DFT results

r²SCAN run on VMo3S6Se2 in P3m1, neutral sulfur antisite on the selenium site (site 1 of 2), 36-atom cell, from the pure elements (remark: doubtful: it includes the strain energy of another functional's geometry) finished: defect formation energy = -0.49 eV
r²SCAN run on CdBa2Se2F2 in P-4m2, neutral native barium interstitial, 28-atom cell, from the pure elements finished: defect formation energy = 0.13 eV
r2SCAN+rVV10 run on IrCuAl2 in Cmme, neutral Al-on-Ir antisite, 32-atom cell, from the pure elements finished: defect formation energy = 4.52 eV
rev-vdW-DF2 run on In7AgBa2 in P-4m2, neutral indium vacancy (site 3 of 5), 30-atom cell, from the pure elements (remark: doubtful: it includes the strain energy of another functional's geometry) finished: defect formation energy = 0.67 eV
r2SCAN+rVV10 run on PbCdSn2Se4 in Pmmm, neutral Sn vacancy, 32-atom cell, from the pure elements (remark: doubtful) finished: defect formation energy = 0.67 eV
GGA-PBEsol run on Ge2Si5 in Cm, neutral germanium vacancy (site 2 of 4), 42-atom cell, Si-rich (remark: doubtful: it relaxed to a cell whose proportions differ from the given one's by over 8%) finished: defect formation energy = 2.76 eV
r²SCAN run on Cu7P in Fm-3m, neutral phosphorus antisite on the copper site (next to 12 Cu), 32-atom cell, P-rich finished: defect formation energy = -0.31 eV
r2SCAN+rVV10 run on Pt14MnNb in P4/mmm, neutral platinum vacancy (site 5 of 5), 32-atom cell, from the pure elements (remark: doubtful: it includes the strain energy of another functional's geometry) finished: defect formation energy = 1.64 eV
PET-OMAD-S (machine-learned potential) run on Bi3Pd12Pt in P4/mmm, neutral palladium vacancy (site 1 of 5), 32-atom cell, from the pure elements finished: defect formation energy = 1.60 eV
optPBE-vdW run on ordered In0.25Ga0.5Al0.25Sb in I-4, neutral indium vacancy, 32-atom cell, from the pure elements (remark: doubtful: it includes the strain energy of another functional's geometry) finished: defect formation energy = 1.74 eV
LAK run on Zr5TaGe4 in P4/m, neutral Zr vacancy (6-fold site), 30-atom cell, from the pure elements (remark: doubtful: it includes the strain energy of another functional's geometry) finished: defect formation energy = 3.63 eV
SevenNet-l3i5 (machine-learned potential) run on NaRb5O2Te in P4/mmm, neutral sodium vacancy, 36-atom cell, from the pure elements finished: defect formation energy = 1.86 eV
MACE-MPA-0 (machine-learned potential) run on HfBa6O8 in Fm-3m, neutral oxygen vacancy (6-fold site), 30-atom cell, from the pure elements finished: defect formation energy = 5.65 eV
PET-OMAD-S (machine-learned potential) run on Sn4Cu3Au4Ni in Pmmm, neutral native tin interstitial, 24-atom cell, from the pure elements (remark: doubtful: a label or description may not fit the structure that was computed) finished: defect formation energy = 2.07 eV
r2SCAN+SOC run on GaMg2Ba2 in C2/c, neutral native gallium interstitial, 40-atom cell, from the pure elements (remark: doubtful: it includes the strain energy of another functional's geometry) finished: defect formation energy = 0.20 eV
r²SCAN run on GaZn2PtSc4 in R-3m, neutral scandium antisite on the zinc site, 32-atom cell, from the pure elements finished: defect formation energy = 1.45 eV
r2SCAN-L run on Ga6CuPd5 in C2/m, neutral copper antisite on the palladium site (site 3 of 3), 36-atom cell, from the pure elements (remark: doubtful: it includes the strain energy of another functional's geometry) finished: defect formation energy = 0.96 eV
r2SCAN+D3(BJ)-ATM run on AlAuS2 in P42/m, neutral aluminum vacancy, 32-atom cell, from the pure elements finished: defect formation energy = 5.76 eV
optB88-vdW run on Ni2Pt3Ba in P6/mmm, neutral barium vacancy, 36-atom cell, from the pure elements (remark: doubtful: it includes the strain energy of another functional's geometry) finished: defect formation energy = 5.09 eV
r2SCAN+rVV10 run on WMo2Te6 in P-6m2, neutral Te vacancy (site 2 of 3), 36-atom cell, from the pure elements finished: defect formation energy = 2.97 eV
HSE run on Si6CGe5 in P1, neutral Ge vacancy (site 3 of 3), 36-atom cell, from the pure elements (remark: doubtful: it includes the strain energy of another functional's geometry) finished: defect formation energy = 2.79 eV
GGA-PBEsol run on Al2In5PAs6 in Imm2, neutral arsenic vacancy (site 1 of 6), 28-atom cell, from the pure elements finished: defect formation energy = 3.38 eV
r2SCAN+D3(BJ)-ATM run on ZrHf2Ba3O9 in P-3m1, neutral oxygen vacancy (next to 1 Hf and 1 Zr), 45-atom cell, from the pure elements finished: defect formation energy = 7.15 eV
PET-MAD-S 1.6 (machine-learned potential) run on Ga6Cu3La2 in P31m, neutral gallium vacancy (3-fold site), 33-atom cell, from the pure elements finished: defect formation energy = 1.74 eV
PET-MAD-S 1.6 (machine-learned potential) run on Mg5Ag5Zn2 in C2/m, neutral Mg vacancy (site 2 of 3), 36-atom cell, from the pure elements finished: defect formation energy = 0.99 eV
WC run on In8N5P3 in Pm, neutral interstitial copper, 32-atom cell, from the pure elements (remark: doubtful: it includes the strain energy of another functional's geometry) finished: defect formation energy = 1.20 eV
r²SCAN run on Ge2Si in Cm, neutral Ge-on-Si antisite (site 1 of 4), 72-atom cell, Ge-rich finished: defect formation energy = 0.06 eV
r²SCAN run on ZnFe14Ge in Cmmm, neutral iron vacancy (site 1 of 6), 32-atom cell, from the pure elements finished: defect formation energy = 2.05 eV
r²SCAN run on ZnB2CrO6 in R-3, neutral Cr vacancy, 40-atom cell, from the pure elements finished: defect formation energy = 11.73 eV
MACE-MPA-0 (machine-learned potential) run on CdPb3Te4 in R-3m, neutral cadmium antisite on the tellurium site (next to 3 Cd and 3 Pb), 32-atom cell, from the pure elements finished: defect formation energy = 1.14 eV
GGA-PBEsol run on In2ZnGeO6 in R3, neutral interstitial helium, 40-atom cell, from the pure elements finished: defect formation energy = 1.27 eV
MACE-MPA-0 (machine-learned potential) run on Ir2Zn2Ga in P4/mbm, neutral Ir-on-Ga antisite, 30-atom cell, from the pure elements finished: defect formation energy = 1.92 eV